tetragonal Sc2CoPd (#123)
functional: r²SCAN
states at the Fermi level: 0.41 per eV per atom